Simulation summary

Formula, Case, Functional, Remark, Result
clean W(110), "surface W atom (bonded to H and 10 W, and to C and Al of the adsorbate; 0.1 Å above the adsorbate-free surface's top heavy atom) beside reacted AlMe3 (split into CH3Al (on W) and 2 × CH3 (on W)), 0.88 nm⁻² coverage", r2SCAN ΔSCF on r2SCAN+rVV10 geometries, "its lab check passed, but had no case like this; other products may be lower", "E_B(W 4f7/2) (E_F = 0, calibrated to one experimental line) 31.34 eV; ΔBE(W 4f7/2) vs. the substrate peak -0.06 eV; initial-state W 4f7/2 chemical shift referenced to the substrate signal 0.12 eV; W 4f7/2 final-state shift vs. the substrate line -0.18 eV"
O interstitial in amorphous In-Ga-O (In:Ga = 1:1), "Fermi level at the conduction band edge, relative to ½O₂", HSE06 (relaxed in HSE06), "a learned potential made the glass; not checked against measurements, and a related check on crystals missed", "standard deviation of the formation energy over sites, charge state 0 0.16 eV; standard deviation of the formation energy over sites, charge state -1 0.21 eV; standard deviation of the formation energy over sites, charge state -2 0.33 eV"
"WO₂(OH)–OWO₂OH + H2O (aqueous W–O cleavage assisted by NH₃, WO₃ cluster model)", "hydrolysis reaction, 3 additional explicit waters, etchant concentration 1 mol/L", B3LYP-D4/C-PCM, "this method missed its lab check; the metal has fewer neighbors than in many solids, so may react far more easily than its film; the metal may hold too few waters; ωB97M-V's barriers on metals are below measured ones; forms with a further bridge, which can be much lower, were left out", ΔG at 25 °C from the lower to the upper of the two points defining the ωB97M-V barrier 40.5 kJ/mol
an O vacancy in amorphous In-Zn oxide (In:Zn = 1:5), 150-atom sample no. 5, DD-PBE0 + transition-state theory with r2SCAN prefactors, a learned potential made the glass; not checked against measurements; the highest saddle's energy is only estimated, "trap-limited defect diffusivity at 100 °C as log10(D in cm²/s), E_F at the CBM, trapping in charge state 0 -25.4; trap-limited defect diffusivity at 200 °C as log10(D in cm²/s), E_F at the CBM, trapping in charge state 0 -20.0; trap-limited defect diffusivity at 300 °C as log10(D in cm²/s), E_F at the CBM, trapping in charge state 0 -16.6; trap-limited defect diffusivity at 400 °C as log10(D in cm²/s), E_F at the CBM, trapping in charge state 0 -14.1"
bare Pd(111), "etch step ClF3(g) → ClF2 (on 3 Pd) + F (on 3 Pd) (ClF3 breaking its Cl-F bond), 1.05 nm² cell", r2SCAN+rVV10, not checked against measurements; r2SCAN+rVV10's magnetism here may be an artefact, E(product) − E(separated reactants) -4.23 eV
adsorbate-free amorphous Al₂O₃, "reaction MoOCl4 → MoOCl3* + Cl*, A = 1.11 nm², P = 10 Pa", transition-state theory on optB88-vdW//r2SCAN+rVV10, r2SCAN+rVV10 missed its lab check on sticking probabilities; one patch of a glass that a learned potential made; the adsorbed molecule has a nearly broken bond, "log10 of the net rate per site in s⁻¹ at 150 °C, for this reaction in the absence of competing ones 3.2; log10 of the net rate per site in s⁻¹ at 250 °C, for this reaction in the absence of competing ones 4.1; log10 of the net rate per site in s⁻¹ at 350 °C, for this reaction in the absence of competing ones 4.1; log10 of the net rate per site in s⁻¹ at 450 °C, for this reaction in the absence of competing ones 4.1"
gaseous PbCl, name: lead monochloride, ωB97M-V without VV10//ωB97X-D3(BJ), -, permanent dipole moment (PDM) 3.62 D
"near-interface N dangling bond with mixed back bonds (two Ga, one Al) for Si₃N₄ on polar-oriented Al₀.₂₅Ga₀.₇₅N", "1.1 Å deep in Al₀.₂₅Ga₀.₇₅N, interface 2, N-face (000-1) Al₀.₂₅Ga₀.₇₅N/Si₃N₄", HSE, one site in one model; this method missed its lab check, "a_iso (14N, atom with the most spin, q = 0) 31.8 MHz"
gas-phase dissociation InMe(SMe)⁻ → In(SMe) + CH3⁻, -, ωB97M-V//ωB97X-D3(BJ), not checked against measurements, 0 K dissociation energy 2.71 eV
amorphous In-Ga-Zn oxide (In:Ga:Zn = 3:1:1), "O atom (bonded to 2 In and 1 Ga; 3.73 Å from the defect) at an O vacancy holding two H (charge +2; as one H on metal and a hydroxyl; the missing O was bonded to 2 In and 2 Zn; nearest metals In at 2.0 Å, Zn at 2.2 Å, In at 2.4 Å, Zn at 2.7 Å and Zn at 3.1 Å)", r²SCAN, such values missed their lab check; a learned potential made the glass, C_Q (e²qQ/h) of ¹⁷O 5.94 MHz; quadrupole asymmetry parameter η 0.56
+2 charge state of the peroxide created when holes self-trap in amorphous 2:1:1 In-Ga-Zn oxide, "on atoms within a few Å of an O site at the VBM, initially bonded to Ga (1.88 Å), Zn (1.88 Å) and Zn (1.91 Å)", HISS, "a learned potential made the glass; not checked against measurements, and a related check on crystals missed; a single hole may be bound too weakly; one site in one model", effective electron–electron correlation energy U -1.09 eV
bare Si(100) in the p(2×2) buckled-dimer reconstruction, "(tert-butyl)phosphine adsorbed, lateral cell area: 1.18 nm²", transition-state theory on optB88-vdW//r2SCAN+rVV10, not checked against measurements, activation energy of non-dissociative desorption at 250 °C (Arrhenius) 1.56 eV; log10 of the rate constant for non-dissociative desorption in s⁻¹ at 150 °C -1.4; log10 of the rate constant for non-dissociative desorption in s⁻¹ at 250 °C 2.2; log10 of the rate constant for non-dissociative desorption in s⁻¹ at 350 °C 4.6; log10 of the rate constant for non-dissociative desorption in s⁻¹ at 450 °C 6.3